DFT results

ScLiAlSn (Pmmm) by DFT-HSE06 => min. optical phonon freq. at Γ (imag. as negative) 138.9 cm^-1
LuAgCuAl intermetallic (F-43m) by DFT-r2SCAN => DOS near E_F (about ±0.2 eV) 0.336 states/eV per atom, avg. Fermi velocity v_F 7.101 10⁵ m/s, Hill-averaged shear modulus G_H 25.38 GPa, aggregate Young's modulus Y (VRH) 70.45 GPa, c11 133.5 GPa, c12 90.62 GPa
Ag2HgSnS2Se2 (C2) by PET-OMat-S (machine-learned potential) => average volume per atom 27.2 Å³/atom
Pt4AsN7 (R3) by vdW-DF-C09 (remark: doubtful: it includes the strain energy of another functional's geometry) => enthalpy of formation 0.16 eV atom⁻¹